Simulation summary

- orthorhombic HgZn₃O₄ (Pmn2₁): derived from HSE06, and from the study of doping limits (r2SCAN, against HSE06's band edges) separation of the n-type and p-type Fermi-level pinning energies 2.29 eV
- orthorhombic HgZn₂O₃ (Fdd2): derived from HSE06, and from the study of doping limits (r2SCAN, against HSE06's band edges) separation of the n-type and p-type Fermi-level pinning energies 1.60 eV
- MgGeP2 (I-42d): derived from HSE06+D3, and from the study of doping limits (r2SCAN, against HSE06's band edges) separation of the n-type and p-type Fermi-level pinning energies 1.42 eV
- triclinic Cu₂Ga₃Al₃TeS₉ (P1): derived from HSE06, and from the study of doping limits (r2SCAN, against HSE06's band edges) separation of the n-type and p-type Fermi-level pinning energies 0.83 eV
- Mg2PdO4 (P1): derived from HSE06, and from the study of doping limits (r2SCAN, against HSE06's band edges) separation of the n-type and p-type Fermi-level pinning energies 0.67 eV
- monoclinic MgZnGa₂Al₂Te₂Se₆ (C2): derived from HSE06, and from the study of doping limits (r2SCAN+rVV10, against HSE06's band edges) separation of the n-type and p-type Fermi-level pinning energies 0.47 eV
- LiMg4InS6 (C2/m): derived from HSE06, and from the study of doping limits (r2SCAN, against HSE06's band edges) separation of the n-type and p-type Fermi-level pinning energies 0.98 eV
- LiCu4Mg9BeAl5Te20 (I-4): derived from HSE06, and from the study of doping limits (r2SCAN+rVV10, against HSE06's band edges) separation of the n-type and p-type Fermi-level pinning energies 0.62 eV
- rhombohedral titanium(IV) sulfide (TiS₂) (R3̄m): derived from HSE06, and from the study of doping limits (r2SCAN+rVV10, against HSE06's band edges) separation of the n-type and p-type Fermi-level pinning energies 0.78 eV
- triclinic LiSiSe₂ (P1̄): derived from HSE06, and from the study of doping limits (r2SCAN, against HSE06's band edges) separation of the n-type and p-type Fermi-level pinning energies 1.21 eV
- orthorhombic Li₈Ge₂TeSe₇ (Pmn2₁): derived from HSE06, and from the study of doping limits (r2SCAN+rVV10, against HSE06's band edges) separation of the n-type and p-type Fermi-level pinning energies 1.15 eV
- orthorhombic Li₂MgSnSe₄ (Pmn2₁): derived from HSE06, and from the study of doping limits (r2SCAN+rVV10, against HSE06's band edges) separation of the n-type and p-type Fermi-level pinning energies 1.10 eV